As measured, CuSCN (phase not stated) has a density of 2843 kg/m³ (298 K). When hexagonal CuSCN [P63mc] is calculated with DFT (r2SCAN), the density is 2.98 g/cm³, the energy above competing phases is 286 meV/atom and the cohesive energy is 4.68 eV/atom.

We ran DFT (r2SCAN) on orthorhombic Tb2Pd3Al9 [Cmcm] and found that its density is 6.16 g/cm³, its energy above competing phases is 10 meV/atom and its states at Fermi level is 0.47 per eV per atom.